Computed values

amorphous Nb2O5, reaction Nb-O + NH3 → Nb-NH2 + H-O of one molecule with one Nb-O bond, lowest found in a search over such bonds / r²SCAN+rVV10 (remark: barely checked against measurements; a learned potential made the glass; probably about 0.2 eV too low, to judge by coupled cluster on molecules; the search is unsure in glasses with a metal) / barrier height ΔE‡ relative to the infinitely separated molecule and glass: -0.27 eV